First-principles data

formula; system; method; remark; result
(110) face of silicon in which every outermost atom carries one hydrogen atom; reaction MoCl5 → MoCl5* (in which the surface's Si-Si bond parts), 1.25 nm² supercell; r²SCAN+rVV10; not checked against measurements; E(adsorbed products) − E(separated reactants) -0.02 eV
amorphous MoO3 with 4.1 OH per nm² (a model of molybdenum's native oxide), carrying the product of Ru(chd)(CO)3 → Ru(chd)(CO)2* + CO; reaction Ru(chd)(CO)2* + H2 → RuH(CO)2(chd·H)*, 1.46 nm² supercell; optB88-vdW//r²SCAN+rVV10; "not checked against measurements; one patch of a glass that a learned potential made; the precursor's own reaction is doubtful"; E(adsorbed products) − E(separated reactants) -0.36 eV
Cu(100), with half a layer of Cl in fourfold hollows (c(2×2)); reaction Cl* + MoO2Cl2 → MoO2Cl3* (bound by one of its O in the place of that Cl), 1.01 nm² cell; r²SCAN+rVV10; "not checked against measurements; the product is barely a minimum"; E(adsorbed products) − E(separated reactants) 0.37 eV
aminated m-HfO2(001) slab carrying bridge-bonded NH2 (3.8 nm⁻²) and bridge-bonded OH (3.8 nm⁻²); reaction O-H* + MoOCl4 → O-MoOCl3* + HCl, 1.06 nm² supercell; rev-vdW-DF2//r²SCAN+rVV10; "not checked against measurements; the slab has a lower form"; reaction energy from the separated reactants to the separated products -0.14 eV
(0001) surface of ruthenium with all fcc hollow sites occupied by hydrogen atoms; reaction RuCp2 → Ru(C5H5)* + C5H5* (RuCp2 = bis(cyclopentadienyl)ruthenium), 1.01 nm² supercell; optB88-vdW//r²SCAN+rVV10; not checked against measurements; reaction energy from the separated reactants to the adsorbed products, with the surface annealed 0.11 eV
methylated amorphous SiO2 (a model of SiOCH), with 2.8 Si-CH3 and 1.4 OH per nm², carrying the product of O-H* + CoCp(CO)2 → O-Co(CO)2* + CpH; reaction Co(CO)2* + H2 → Co(CO)(H2)* + CO (with the co-reactant's H-H bond parted), 1.45 nm² cell; rev-vdW-DF2//r²SCAN+rVV10; "not checked against measurements; a structure isn't fully relaxed; one patch of a glass that a learned potential made; the slab may have a lower form"; reaction energy from the separated reactants to the separated products 1.27 eV
Si0.5Ge0.5(100)-(2×1), with one H on each dimer atom; reaction PH2(tBu) → PH(tBu)* + H* (PH2(tBu) = (tert-butyl)phosphine), 1.22 nm² cell; rev-vdW-DF2//r²SCAN+rVV10; "not checked against measurements; one random arrangement of the alloy"; E(adsorbed products) − E(separated reactants) -0.40 eV
Mo(110)-(2×1)-O (0.5 ML, threefold hollow sites); "reaction MoCl5 → MoCl4* + Cl* at a full inhibitor layer of (dimethylamino)trimethylsilane (bound by SiMe3(NMe2) → SiC3H9* + C2H6N*; 1.1 per nm²), less one molecule per cell,, 1.82 nm² supercell"; r²SCAN+rVV10; "not checked against measurements; other bonds change too"; E(adsorbed products) − E(separated reactants) -4.59 eV
TiN (100), bare; "reaction RuO4 → RuO3* + O* at a full inhibitor layer of 1-octanethiol (bound by OctSH → C8H17S* + ½ H2; 5.6 per nm²), less one molecule per cell,, 1.78 nm² supercell"; optB88-vdW//r²SCAN+rVV10; "not checked against measurements; the reference layer relaxed to a lower form"; E(adsorbed products) − E(separated reactants) -4.49 eV
bare W(110); "reaction MoO2(acac)2 → C10H13MoO6* + H* (by C-H scission; MoO2(acac)2 = bis(acetylacetonato)dioxomolybdenum) at a full inhibitor layer of butanethiol (bound by BuSH → C4H9S* + ½ H2; 6.1 per nm²), less one molecule per cell,, 1.48 nm² cell"; r²SCAN+rVV10; "not checked against measurements; the reference layer relaxed to a lower form"; E(adsorbed products) − E(separated reactants) 0.08 eV
bare Pt(111) slab; "reaction HfCl4 → HfCl3* + Cl* at a full inhibitor layer of butylphosphonic acid (bound by BuPO3H2 → PC4H10O3* + ½ H2; 4.8 per nm²), less one molecule per cell,, 1.67 nm² supercell"; optB88-vdW//r²SCAN+rVV10; "not checked against measurements; the reference layer relaxed to a lower form"; E(adsorbed products) − E(separated reactants) -2.05 eV
bare Co(0001) slab; "reaction CoCp(CO)2 → Co(C5H5)(CO)* + CO* (CoCp(CO)2 = dicarbonyl(cyclopentadienyl)cobalt) at a full inhibitor layer of (dimethylamino)trimethylsilane (bound by SiMe3(NMe2) → SiC5H14N* + ½ H2; 2.0 per nm²), 1.47 nm² supercell"; optB88-vdW//r²SCAN+rVV10; not checked against measurements; E(adsorbed products) − E(separated reactants) -1.77 eV